crystal, system, theory, remark, result
amorphous InGaZnO4 with 6.9 OH per nm², "Si atom (in a molecule with no bond to the surface; bonded to 3 H and N) of intact adsorbed SiH3(NiPr2), coverage 0.86 per nm²", PBEsol ΔSCF on r²SCAN+rVV10 geometries, "not checked against measurements; one small patch, and a learned potential made the glass; the surface is metastable, as it has a lower form", chemical shift of the silicon 2p3/2 binding energy relative to silicon bound to 3 H and N in SiH3(NiPr2) vapour -0.79 eV
"clean, distorted cubic TaN(100) surface", "Si atom (in C3H9Si; bonded to 3 C, and to N of the surface) of reacted SiMe3(OMe) (split into C3H9Si (on N) and CH3O (on Ta)), adsorbed at an areal density of 0.65/nm²", r²SCAN ΔSCF on r²SCAN+rVV10 geometries, "not checked against measurements; the thin slab distorts; the surface is metastable, as it has a lower form; the slab is probably too thin, so it may be 0.4 eV off; other products may be lower", "core-level Si 2p3/2 binding-energy shift (relative to Si bonded to O and 3 C in gaseous SiMe3(OMe), after adding the adsorbate-free surface's work function) -1.63 eV; initial-state part of the Si 2p3/2 shift (relative to Si bonded to O and 3 C in gaseous SiMe3(OMe), after adding the adsorbate-free surface's work function) 0.58 eV; final-state (screening) part of the Si 2p3/2 shift (relative to Si bonded to O and 3 C in gaseous SiMe3(OMe), after adding the adsorbate-free surface's work function) -2.21 eV"
TiN(111) with a complete NH monolayer at the would-be N positions, "Si atom (in Cl3Si; bonded to 3 Cl, and to N of the surface) of the adsorbed product of the step N-H* + SiCl4 → N-SiCl3* + HCl, adsorbed at an areal density of 1.08/nm²", r²SCAN ΔSCF on r²SCAN+rVV10 geometries, not checked against measurements; an idealized termination; the product may have lower forms, "shift in Si 2p3/2 core ionisation energy (binding energy plus adsorbate-free surface work function) relative to silicon attached to 4 Cl in SiCl4 gas -4.82 eV; Si 2p3/2 binding-energy shift excluding final-state relaxation, with the pre-adsorption surface work function added (reference: Si bonded to 4 Cl in gas-phase SiCl4) -2.43 eV; final-state (FS) term of the Si 2p3/2 CLS (ref. Si bound to 4 Cl in SiCl4 gas, adsorbate-free surface WF added) -2.39 eV"
"hydroxylated α-Al2O3(0001), with 15.3 bridging OH per nm²", "Si atom (in Cl4Si2; bonded to 3 Cl and Si) of the adsorbed product of the step O-H* + O-Si(SiCl3)Cl2* → (O)2Si(SiCl3)Cl* + HCl (earlier: Si2Cl6 binds at O-H and loses Cl as HCl; SiCl3 = trichlorosilyl), coverage 0.73 per nm²", PBEsol ΔSCF on r²SCAN+rVV10 geometries, not checked against measurements; the product may have lower forms, Si 2p3/2 CLS vs. the Si site with 3 Cl and one Si as bonded neighbors in gas-phase Si2Cl6 -2.15 eV
clean Cu2O(111) slab, "Si atom (in SiH3; bonded to 3 H, and to O and 2 Cu of the surface) of reacted Si2H6 (split into SiH3 (on Cu and O) and SiH3 (on Cu)), adsorbed at an areal density of 0.81/nm²", HSE06 ΔSCF on r²SCAN+rVV10 geometries, "not checked against measurements; another termination may be more stable; the surface is metastable, as it has a lower form; includes a rearrangement of the slab; other products may be lower", Si 2p3/2 CLS vs. the Si site with 3 H and one Si as bonded neighbors in gas-phase Si2H6 0.31 eV
hydroxylated (-111) face of monoclinic-phase HfO2 bearing 2.3 terminal and 2.3 bridging OH groups per square nanometer, "Si atom (bonded to 2 H and N, and to 2 O of the surface) of intact adsorbed SiH3(NEt2), adsorbed at an areal density of 0.76/nm²", HSE06 ΔSCF on r²SCAN+rVV10 geometries, not checked against measurements, core-level Si 2p3/2 binding-energy shift (relative to Si bonded to 3 H and N in gaseous SiH3(NEt2)) -0.26 eV
"Ge(100)-(2×1), with one H on each dimer atom", "Si atom (in SiH3; bonded to 3 H, and to Ge of the surface) of the adsorbed product of the step Ge-H* + SiH3(NiPr2) → Ge-SiH3* + HNiPr2, coverage 0.78 per nm²", PBEsol ΔSCF on r²SCAN+rVV10 geometries, not checked against measurements; the product may have lower forms, chemical shift of the silicon 2p3/2 binding energy relative to silicon bound to 3 H and N in SiH3(NiPr2) vapour -1.66 eV
hydroxylated anatase TiO2(001) at a terminal OH coverage of 4.7 nm⁻², "Si atom (in Cl3Si; bonded to 3 Cl, and to O of the surface) of the adsorbed product of the step O-H* + SiCl4 → O-SiCl3* + HCl, adsorbed at an areal density of 0.78/nm²", PBEsol ΔSCF on r²SCAN+rVV10 geometries, not checked against measurements; the real surface's full reconstruction is left out; the product may have lower forms, silicon 2p3/2 core-electron binding energy shift (ΔCEBE) from Si bonded to 4 Cl in gaseous SiCl4 -1.47 eV
"bare CoSi2(111), ending in a Si-Co-Si trilayer", "Si atom (bonded to 3 H and N) of intact adsorbed SiH3(NMe2), coverage 0.91 per nm²", r²SCAN ΔSCF on r²SCAN+rVV10 geometries, "not checked against measurements; at best metastable, as a reacted form is lower", "core-level Si 2p3/2 binding-energy shift (relative to Si bonded to 3 H and N in gaseous SiH3(NMe2), after adding the adsorbate-free surface's work function) -0.14 eV; initial-state part of the Si 2p3/2 shift (relative to Si bonded to 3 H and N in gaseous SiH3(NMe2), after adding the adsorbate-free surface's work function) 2.06 eV; final-state (screening) part of the Si 2p3/2 shift (relative to Si bonded to 3 H and N in gaseous SiH3(NMe2), after adding the adsorbate-free surface's work function) -2.20 eV"
bare Ti(0001), "Si atom (in C5H14NSi; bonded to N and 3 C) of reacted SiMe3(NMe2) (split into C5H14NSi (on Ti) and H (on Ti)), coverage 0.84 per nm²", r²SCAN ΔSCF on r²SCAN+rVV10 geometries, not checked against measurements; other products may be lower, "core-level Si 2p3/2 binding-energy shift (relative to Si bonded to N and 3 C in gaseous SiMe3(NMe2), after adding the adsorbate-free surface's work function) 0.07 eV; initial-state part of the Si 2p3/2 shift (relative to Si bonded to N and 3 C in gaseous SiMe3(NMe2), after adding the adsorbate-free surface's work function) 1.91 eV; final-state (screening) part of the Si 2p3/2 shift (relative to Si bonded to N and 3 C in gaseous SiMe3(NMe2), after adding the adsorbate-free surface's work function) -1.84 eV"
"Si(100)-(2×1):H,NH2 with one of each on every dimer and all NH2 along the same edge of the row", "Si atom (in H2ISi; bonded to 2 H and I, and to N of the surface) of reacted SiH2I2 (split into H2ISi (on N) and I (with no bond to the surface)), adsorbed at an areal density of 0.85/nm²", PBEsol ΔSCF on r²SCAN+rVV10 geometries, not checked against measurements; other products may be lower, Si 2p3/2 binding energy shift with respect to Si bound to 2 H and 2 I atoms in gaseous SiH2I2 -1.78 eV
surface-hydroxylated bixbyite-structured Y2O3(111) bearing 3.1 bridge-bonded OH per nm², "Si atom (in C3H9Si; bonded to 3 C, and to O of the surface) of reacted SiMe3Cl (split into C3H9Si (on O) and Cl (on Y)), adsorbed at an areal density of 0.52/nm²", HSE06 ΔSCF on r²SCAN+rVV10 geometries, not checked against measurements; other products may be lower, core-level shift (CLS) of Si 2p3/2 relative to the Si atom with 3 C and one Cl as nearest neighbors in the free Me3SiCl molecule -2.29 eV
adsorbate-free Cu (111) facet, "Si atom (in SiH; bonded to H, and to 4 Cu of the surface) of the adsorbed product of the step SiH2* → SiH* + H* (earlier: SiH4 dissociates at its bond to H, then the fragment gives H to the face), adsorbed at an areal density of 1.14/nm²", r²SCAN ΔSCF on r²SCAN+rVV10 geometries, not checked against measurements; the product may have lower forms, "shift in Si 2p3/2 core ionisation energy (binding energy plus adsorbate-free surface work function) relative to silicon attached to 4 H in SiH4 gas -3.40 eV; Si 2p3/2 binding-energy shift excluding final-state relaxation, with the pre-adsorption surface work function added (reference: Si bonded to 4 H in gas-phase SiH4) 1.06 eV; final-state (FS) term of the Si 2p3/2 CLS (ref. Si bound to 4 H in SiH4 gas, adsorbate-free surface WF added) -4.46 eV"
bare Ru(0001), "Si atom (bonded to 2 C and 2 Cl) of intact adsorbed SiMe2Cl2, coverage 0.99 per nm²", RPBE ΔSCF on r²SCAN+rVV10 geometries, "not checked against measurements; at best metastable, as a reacted form is lower", "core-level Si 2p3/2 binding-energy shift (relative to Si bonded to 2 C and 2 Cl in gaseous SiMe2Cl2, after adding the adsorbate-free surface's work function) -0.90 eV"
adsorbate-free β-Si3N4(0001), "Si atom (in Cl2Si; bonded to 2 Cl, and to 3 N of the surface) of the adsorbed product of the step SiCl3* → SiCl2* + Cl* (earlier: Si2Cl6 dissociates at its bond to SiCl3; SiCl3 = trichlorosilyl), adsorbed at an areal density of 0.67/nm²", r²SCAN ΔSCF on r²SCAN+rVV10 geometries, "not checked against measurements; the surface is metastable, as it has a lower form; the product may have lower forms", Si 2p3/2 CLS vs. the Si site with 3 Cl and one Si as bonded neighbors in gas-phase Si2Cl6 -0.13 eV; initial-state contribution to the Si 2p3/2 core-level shift relative to Si bonded to 3 Cl and Si in gas-phase Si2Cl6 1.19 eV; ΔBE_final-state(Si 2p3/2) vs. Si bonded to 3 Cl and Si in Si2Cl6(g) -1.32 eV
H-terminated Si0.5Ge0.5(100)-(2×1) (one H per dimer atom), "Si atom (in C4H13N2Si; bonded to H and 2 N, and to Si of the surface) of the adsorbed product of the step Si-H* + SiH(NMe2)3 → Si-SiH(NMe2)2* + HNMe2, adsorbed at an areal density of 0.82/nm²", r²SCAN ΔSCF on r²SCAN+rVV10 geometries, not checked against measurements; one random arrangement of the alloy; the product may have lower forms, core-level Si 2p3/2 binding-energy shift relative to Si bonded to H and 3 N in gaseous SiH(NMe2)3 -1.22 eV; initial-state part of the Si 2p3/2 shift (relative to Si bonded to H and 3 N in gaseous SiH(NMe2)3) 0.70 eV; final-state (screening) part of the Si 2p3/2 shift (relative to Si bonded to H and 3 N in gaseous SiH(NMe2)3) -1.92 eV
"hydroxylated monoclinic ZrO2(-111), with 4.5 bridging OH per nm²", "Si atom (bonded to 3 H and Si) of intact adsorbed Si2H6, coverage 0.75 per nm²", r²SCAN ΔSCF on r²SCAN+rVV10 geometries, not checked against measurements; a bond of the surface opens, Si 2p3/2 CLS vs. the Si site with 3 H and one Si as bonded neighbors in gas-phase Si2H6 -2.38 eV; initial-state contribution to the Si 2p3/2 core-level shift relative to Si bonded to 3 H and Si in gas-phase Si2H6 -0.84 eV; ΔBE_final-state(Si 2p3/2) vs. Si bonded to 3 H and Si in Si2H6(g) -1.54 eV
adsorbate-free Ir (111) facet, "Si atom (bonded to 3 H, and to Ir of the surface) of intact adsorbed SiH3, adsorbed at an areal density of 0.98/nm²", r²SCAN ΔSCF on r²SCAN+rVV10 geometries, "not checked against measurements; at best metastable, as a reacted form is lower", "shift in Si 2p3/2 core ionisation energy (binding energy plus adsorbate-free surface work function) relative to silicon attached to 4 H in SiH4 gas -2.74 eV; Si 2p3/2 binding-energy shift excluding final-state relaxation, with the pre-adsorption surface work function added (reference: Si bonded to 4 H in gas-phase SiH4) 0.40 eV; final-state (FS) term of the Si 2p3/2 CLS (ref. Si bound to 4 H in SiH4 gas, adsorbate-free surface WF added) -3.14 eV"
"(0001) face of wurtzite-structure ZnO after hydroxylation, carrying 5.6 OH bridges per nm²", "Si atom (in H8NSi3; bonded to 2 H and N, and to O of the surface; Si-N 1.76 Å, Si-surface O 1.69 Å) of reacted trisilylamine (split into H8NSi3 (on O and Zn) and H (on Zn)), adsorbed at an areal density of 0.92/nm²", HSE06 ΔSCF on r²SCAN+rVV10 geometries, not checked against measurements; the slab has an unscreened polarization field; other products may be lower, chemical shift of the silicon 2p3/2 binding energy relative to silicon bound to 3 H and N in SiH3(NSi2H6) vapour -2.14 eV